1. ordered PbSe<sub>0.5</sub>S<sub>1.5</sub> (space group Fmm2, #42): PET-MAD-S 1.6 (machine-learned potential) average volume per atom 24.8 Å³/atom
2. TiSi<sub>2</sub>S<sub>6</sub> (space group P-31m, #162): vdW-DF2 electronic DOS in a window of about ±0.2 eV centered on the Fermi energy 0.185 states/eV per atom, shear modulus (VRH average) 49.02 GPa, modulus of elasticity (Hill average) 123.2 GPa, C<sub>11</sub> 154.1 GPa, C<sub>12</sub> 55.94 GPa, C<sub>13</sub> 52.13 GPa
3. ordered KSrAs<sub>0.5</sub>P<sub>0.5</sub> (space group P-4m2, #115), using the K<sub>2</sub>Ba<sub>2</sub>AsP cell parameters: HSE06 calculated direct gap E<sub>g</sub>,dir 1.538 eV
4. Zn<sub>5</sub>Mo (space group Cmmm, #65): PBEsol average volume per atom 13.8 Å³/atom
5. TiNbHfN<sub>3</sub> (space group P312, #149): PBEsol+SOC electronic DOS in a window of about ±0.4 eV centered on the Fermi energy 0.530 states/eV per atom
6. ordered Mg<sub>0.5</sub>Cd<sub>0.5</sub>S<sub>0.5</sub>Se<sub>0.5</sub> (space group P3m1, #156), at p = 3 GPa: PBEsol hole conductivity effective mass (directional harmonic mean) 0.511 m0
7. Ir2Ni (space group Immm): r2SCAN+SOC average volume per atom 13.1 Å³/atom
8. SnHgAu<sub>2</sub>SeTe<sub>3</sub> (space group Cm, #8): PBEsol average distance from the Au site to its 4 nearest neighbors 2.665 Å
9. Hg<sub>3</sub>CuTi<sub>4</sub> (space group I4/mmm, #139): r2SCAN (remark: doubtful: the cells may be in different spin or electronic states, so their differences needn't come from the stated change) electronic DOS in a window of about ±0.4 eV centered on the Fermi energy 0.665 states/eV per atom, TiHg–TiCu mixing energy (P4/mmm endmembers as reference) 20.44 meV/atom
10. rutile-type calcium chloride: r2SCAN+D3(BJ) (remark: doubtful: it includes the strain energy of another functional's geometry) energy relative to the Pnnm phase 2.60 meV/atom
11. AlNiRuHf (space group F-43m, #216): PET-OMat-S (machine-learned potential) longitudinal wave speed c<sub>L</sub> in a polycrystal 4.787 km/s, v<sub>t</sub> (polycrystal) 2.103 km/s, Debye temperature Θ<sub>D</sub> from the average sound velocity 288.0 K
12. PtNiNb<sub>6</sub> (space group Pm-3, #200): MS1 ΔH<sub>f</sub> -0.28 eV atom⁻¹
13. RuPtGa2 (space group Fm-3m): r2SCAN volumetric mass density 12.93 g/cm³, average distance from each atom to its closest neighbor 2.629 Å, unit-cell parameter a 6.071 Å, average distance from the Pt site to its 8 nearest neighbors 2.629 Å
14. Au<sub>3</sub>Na<sub>2</sub>CsBr<sub>6</sub> (space group C2/m, #12): r2SCAN mean electronic dielectric constant ε<sub>∞</sub> 2.813, n<sub>∞</sub> (orientational average) 1.677
15. SnAgTi<sub>6</sub> (space group P-6m2, #187): HSE06 calculated E<sub>g</sub> 0.00 eV
16. ZnIrMo (space group P4mm, #99): MS1 calculated E<sub>g</sub> 0.00 eV
17. Ba<sub>3</sub>S<sub>2</sub>Se (space group P-3m1, #164): HSE06 calculated direct gap E<sub>g</sub>,dir 3.163 eV, hole conductivity effective mass (directional harmonic mean) 0.632 m0
18. KHI<sub>2</sub> (space group P6<sub>3</sub>/mmc, #194): PET-OMat-S+D3(BJ) (machine-learned potential) average volume per atom 44.5 Å³/atom
19. PbHgSnS3 (space group P3m1): vdW-DF2 ΔH<sub>f</sub> -0.41 eV atom⁻¹
20. Hg<sub>2</sub>GeTe<sub>4</sub> (space group I-4, #82), shear strain of +3.38% between the [001] and [100] directions: r2SCAN+SOC elastic strain energy 2.140 meV/atom, τ<sub>shear</sub> 0.608 GPa
21. Y2C3N6 (space group C2/m): HSE06 calculated E<sub>g</sub> 3.57 eV
22. SrZnBiH (space group P3m1): PBEsol average volume per atom 21.7 Å³/atom
23. ordered Mg<sub>0.25</sub>Hg<sub>0.75</sub>Te (space group R3m, #160): HSE06 calculated E<sub>g</sub> 0.39 eV
24. Ti<sub>3</sub>Te (space group Pm-3n, #223): LDA ΔH<sub>f</sub> -0.44 eV atom⁻¹